Simulation summary

Within RPBE, Mo self-diffusion along the Σ5 (001) twist grain boundary in bcc Mo (remark: the same calculation in r2SCAN missed its lab check) is found to have a Mo vacancy formation energy of 1.36 eV and a self-interstitial formation energy E_f^SIA of Mo of 1.90 eV.
Within RPBE, Mo self-diffusion along the coincidence interface of Mo(110) with Si-terminated 3C-SiC(111) (matched at 6:5 surface cells, rotated by 19.5°, SiC strained by 2.3% and 0.2%) (remark: the same calculation in r2SCAN missed its lab check; an idealized interface) is found to have a Mo vacancy formation energy of 1.03 eV and a self-interstitial formation energy E_f^SIA of Mo of 1.86 eV.
Within r²SCAN, Mo self-diffusion along the coincidence interface of Mo(110) with bcc Ta(110) (matched at 9:8 surface cells, rotated by 19.5°, Ta strained by 1.1% and 1.1%) (remark: this method missed its lab check; an idealized interface; metastable, as the host can rebuild around the defect; an atom of the conductor has entered the other material) is found to have a Mo vacancy formation energy of 1.99 eV.